Simulation summary

| compound | system | theory | result |
|---|---|---|---|
| transition state of the gas-phase ligand exchange Ru(EtCp)(dmpd) + Al(CH3)3 → Ru(dmpd)(CH3) + Al(EtCp)(CH3)2 | singlet path, step 1 of 2; dmpd: 2,4-dimethylpentadienyl | ωB97X-D3(BJ) | Al-C distance (bond that the reaction forms) 2.28 Å; Al-C Mayer bond order (bond that the reaction forms) 0.42 |
| gaseous AlMe3(OMe2) | - | PBE0-D3(BJ) | Al-C distance (centre to ligand) 1.976 Å; Al-O distance (centre to ligand) 2.023 Å; intrinsic atomic orbital charge on the central Al 1.09 e; Bader charge on the central Al 2.36 e |